{"formula": "Ag-Cu-Al compound AgCuAl4", "sg": "P4/mmm, No. 123", "xc": "r2SCAN", "average DOS within approximately ±0.2 eV of the Fermi level [states/eV per atom]": 0.268}
{"formula": "indium aluminum phosphide InAlP2", "sg": "P3m1, No. 156", "case": "under uniaxial strain of +1% in the [1-100] direction", "xc": "SevenNet-l3i5 (machine-learned potential)", "volume per atom [Å³ per atom]": 23.6}
{"formula": "Co3Ni2Si10", "sg": "C2/m", "case": "-1% uniaxial strain along [010]", "xc": "PBE", "lattice parameter a [angstrom]": 12.63, "lattice parameter b [angstrom]": 3.761, "lattice parameter c [angstrom]": 9.339, "mass density [g/cm³]": 4.936, "nearest-neighbor distance averaged over all atoms [angstrom]": 2.310, "minimum first-shell distance around Si [angstrom]": 2.295}
{"formula": "NiAs-type molybdenum mononitride", "case": "+0.8% biaxial strain parallel to (11-20)", "xc": "SevenNet-l3i5 (machine-learned potential)", "strain energy per atom [meV atom⁻¹]": 2.398, "mean in-plane stress (negative in compression) [GPa]": 4.717}
{"formula": "strontium manganese cobalt oxide Sr2MnCoO6", "sg": "P4/mmm, No. 123", "xc": "SevenNet-l3i5 (machine-learned potential)", "elastic tensor component C11 [GPa]": 218.4, "elastic tensor component C12 [GPa]": 74.62, "elastic tensor component C13 [GPa]": 94.50, "elastic tensor component C33 [GPa]": 194.5, "elastic tensor component C44 [GPa]": 71.66}
{"formula": "potassium copper chloride KCuCl2", "sg": "P4/mmm, No. 123", "xc": "PBE", "volume per atom [Å³ per atom]": 24.5}
{"formula": "HfSSe", "sg": "P-3m1, No. 164", "xc": "HSE06", "theoretical energy band gap [eV]": 1.00}
{"formula": "YInN2", "sg": "Cmmm", "xc": "PET-OMat-S (machine-learned potential)", "lowest optical-branch frequency at the BZ center (negative for an imaginary mode) [cm^-1]": 97.88}